At the r2SCAN meta-GGA level, La2Pd5Au12 (R-3m) shows a formation enthalpy of -0.43 eV atom⁻¹.

According to r2SCAN meta-GGA, Sr3TeO6 (P2_1/c, monoclinic) has an ε_elec from r2SCAN of 3.39.